According to r²SCAN, CsBeF₃ (P2₁2₁2₁) has a formation energy per atom of -3.4 eV/atom. According to HSE, hexagonal ZrO (remark: doubtful: it includes the strain energy of another functional's geometry) has a formation energy per atom of -2.8 eV/atom. According to GGA-PBEsol, NiPtO₃ (R3̄) (remark: not the ground state) has a formation energy per atom of -0.6 eV/atom. At the GGA-PBEsol level, Au₈Al₃ (R3̄c) shows a formation energy per atom of -0.3 eV/atom.